Calculated properties

ωB97M-V//ωB97X-D3(BJ) gives gaseous Hf(MeCp) (name: (methylcyclopentadienyl)hafnium) (remark: not checked against measurements; a ground state's spin is unsure; spin-contaminated) an adiabatic IE of 5.87 eV. r2SCAN+rVV10 gives the reaction [C2H5S]* + Ru(EtCp)2 → EtCp* + [C2H5S]Ru(EtCp) (Ru(EtCp)2 = bis(ethylcyclopentadienyl)ruthenium) at a full inhibitor layer of diethyl disulfide (bound by Et2S2 → 2 C2H5S*; 2.5 per nm²) on bare Ru(0001) (1.57 nm² cell) (remark: not checked against measurements; from a constrained structure, not a true saddle) an ETS relative to the separated reactants of 3.52 eV and an activation energy from the adsorbed state of 4.13 eV. optB88-vdW//rev-vdW-DF2 predicts that the formation of Ta(NH2)* and N(CH3)2* from Ta(N(CH3)2)(NH2)* on the N-terminated (10-11) facet of ε-phase TaN (remark: the same calculation in rev-vdW-DF2 missed its lab check) has an energy barrier for the surface reaction from the adsorbed initial state of 1.13 eV. r2SCAN+rVV10 predicts that AlMe2Cl adsorbed on fluorinated anatase TiO2(001), with 4.7 terminal F per nm² (coverage 0.78 per nm², intact) (remark: not checked against measurements; the real surface's reconstruction is left out; counts from the monomer, though the vapour can be largely dimers) has an Ead (negative values indicate attraction to the surface) of -1.66 eV.